DFT results

compound & method & remark & distance to the nearest C atom (at its lowest site) [Å] & height above the clean surface's outermost atom (at its lowest site) [Å] & Bader charge (at its lowest site) [e] & magnitude of its Hirshfeld spin moment (at its lowest site) [μB] \\
\hline
isolated Ru_ad on Cu(100) with a 1/4 ML C adlayer & r2SCAN+rVV10 & the adatom is metastable, as it's lower once it enters or rearranges the surface; the added element's arrangement is assumed & 1.78 & 1.40 & 0.20 & 0.00 \\
O/graphene (single adatom) & r2SCAN+rVV10 & - & 1.45 & 1.65 & -0.87 & 0.00 \\